{"formula": "gas-phase reaction AsMe2(OtBu) → AsMe2 + OtBu", "xc": "PBE0-D3(BJ)", "remark": "not checked against measurements", "BDE_298 [kJ mol⁻¹]": 288.9, "reaction entropy ΔS_r (298 K, 1 bar) [J/(mol K)]": 181}
{"formula": "the gas-phase reaction AsH2(SMe) → AsH2 + SMe", "xc": "PBE0-D3(BJ)", "remark": "not checked against measurements", "BDE_298 [kJ mol⁻¹]": 240.2, "reaction entropy ΔS_r (298 K, 1 bar) [J/(mol K)]": 156}
{"formula": "gas-phase reaction W(CO)5(OH2) → W(CO)5 + H2O", "xc": "r2SCAN-D4//PBE0-D3(BJ)", "remark": "this method missed its lab check", "BDE_298 [kJ mol⁻¹]": 89.8}
{"formula": "gas-phase reaction SiF3(Me-amd) → SiF2(Me-amd) + F", "case": "Me-amd: N,N'-dimethylacetamidinato", "xc": "PBE0-D3(BJ)", "BDE_298 [kJ mol⁻¹]": 645.9, "reaction entropy ΔS_r (298 K, 1 bar) [J/(mol K)]": 157}
{"formula": "gas-phase reaction AlH2(NCO) → AlH2 + NCO", "xc": "r2SCAN-D4//PBE0-D3(BJ)", "remark": "not checked against measurements", "BDE_298 [kJ mol⁻¹]": 501.9}
{"formula": "gas-phase reaction Ta(NtBu)F3 → Ta(NtBu)F2 + F", "xc": "PBE0-D3(BJ)", "BDE_298 [kJ mol⁻¹]": 611.6, "reaction entropy ΔS_r (298 K, 1 bar) [J/(mol K)]": 165}
{"formula": "gas-phase reaction TaCl3(OH)2 → TaCl3(OH) + OH", "xc": "PBE0-D3(BJ)", "remark": "not checked against measurements", "BDE_298 [kJ mol⁻¹]": 425.6, "reaction entropy ΔS_r (298 K, 1 bar) [J/(mol K)]": 166}
{"formula": "the gas-phase reaction ReCp(CO)2(py) → ReCp(CO)2 + pyridine", "case": "py: pyridine", "xc": "CCSD(T)//PBE0-D3(BJ)", "remark": "not checked against measurements", "BDE_298 [kJ mol⁻¹]": 191.1}
{"formula": "gas-phase reaction Mo(NtBu)2F2 → Mo(NtBu)2F + F", "xc": "r2SCAN-D4//PBE0-D3(BJ)", "BDE_298 [kJ mol⁻¹]": 543.5}
{"formula": "gas-phase reaction BiH2(NMe2) → BiH2 + NMe2", "xc": "r2SCAN-D4//PBE0-D3(BJ)", "remark": "not checked against measurements", "BDE_298 [kJ mol⁻¹]": 144.5}
{"formula": "gas-phase reaction ZrCp2I2 → ZrCp2I + I", "xc": "CCSD(T)//PBE0-D3(BJ)", "remark": "not checked against measurements", "BDE_298 [kJ mol⁻¹]": 290.0}
{"formula": "gas-phase reaction ScMe3 → ScMe2 + Me", "xc": "r2SCAN-D4//PBE0-D3(BJ)", "remark": "not checked against measurements", "BDE_298 [kJ mol⁻¹]": 261.5}
{"formula": "gas-phase reaction ScEt3 → ScEt2 + Et", "xc": "CCSD(T)//PBE0-D3(BJ)", "remark": "not checked against measurements", "BDE_298 [kJ mol⁻¹]": 299.5}
{"formula": "gas-phase reaction BiPh3 → BiPh2 + Ph", "xc": "PBE0-D3(BJ)", "remark": "not checked against measurements", "BDE_298 [kJ mol⁻¹]": 249.9, "reaction entropy ΔS_r (298 K, 1 bar) [J/(mol K)]": 197}
{"formula": "gas-phase reaction TaO(NMe2)3 → TaO(NMe2)2 + NMe2", "xc": "ωB97M(2)//PBE0-D3(BJ)", "remark": "not checked against measurements", "BDE_298 [kJ mol⁻¹]": 387.3}
{"formula": "the gas-phase reaction InH3(SMe2) → InH3 + Me2S", "xc": "ωB97M(2)//PBE0-D3(BJ)", "remark": "this method missed its lab check", "BDE_298 [kJ mol⁻¹]": 66.4}